[PBEsol] K2 La1 Nb4 O12 Sc1 [No. 139] (remark: doubtful: it includes the strain energy of another functional's geometry): formation energy = -2.62 eV atom⁻¹
[r2SCAN] O4 Ti1 V1 [No. 7], (010) face, 9.1 Å film: ionisation energy = 5.71 eV
[RPBE] Si2N2O [Cmc21], (010) surface, 5.5 Å film: E_vac − E_CBM = 3.42 eV
[PBE+D3(BJ)] lanthanum dicarbide, (001) slab, about 13 Å thick, with B for the outermost C: workfunction = 5.74 eV